1. HfTiGe in P4/nmm: DFT (PBEsol) E_f -0.7 eV atom⁻¹
2. Sc₆LuGaO in F4̄3m: DFT-LDA (remark: doubtful: it includes the strain energy of another functional's geometry) E_f -0.8 eV atom⁻¹
3. PdAg₂Cu₃Sn₆ in P3m1: PET-OMat-S (machine-learned potential) E_f -0.1 eV atom⁻¹
4. Mg₃Y₃PtCuAl in P6̄: hybrid DFT (HSE06) (remark: doubtful: it includes the strain energy of another functional's geometry) E_f -0.6 eV atom⁻¹
5. LiMnAs in P4/nmm: PET-OMat-S (machine-learned potential) (remark: not the ground state) E_f -0.3 eV atom⁻¹
6. HfIrCu in Cmcm: SevenNet-0 (machine-learned potential) E_f -0.6 eV atom⁻¹
7. TaS₂H in R3m: r²SCAN+D3(BJ) E_f -1.1 eV atom⁻¹
8. La₂Au₆Zn in P3̄m1: optB88-vdW E_f -0.6 eV atom⁻¹
9. KCoBr₃ in P6₃/mmc, spins ferromagnetic: DFT (r2SCAN) E_f -1.3 eV atom⁻¹
10. MgCdO2 in Pmmn: revTPSS (remark: doubtful: it includes the strain energy of another functional's geometry) E_f -1.9 eV atom⁻¹
11. TaCoIr in P6₃/mmc: hybrid DFT (HSE06) E_f -0.4 eV atom⁻¹
12. KNaNb₂Se₆ in Cmm2: DFT (PBEsol) E_f -0.8 eV atom⁻¹
13. Mg₂HgZnTe₄ in R3m: DFT (r2SCAN) E_f -0.7 eV atom⁻¹
14. ScPd5Sb in P4/mmm: DFT-LDA (remark: doubtful: it includes the strain energy of another functional's geometry) E_f -0.7 eV atom⁻¹
15. YGeTaO₆ in P3̄1c: DFT (PBEsol) E_f -2.8 eV atom⁻¹
16. Nb₂WRe₅ in Imm2: DFT-LDA (remark: doubtful: it includes the strain energy of another functional's geometry) E_f 0.0 eV atom⁻¹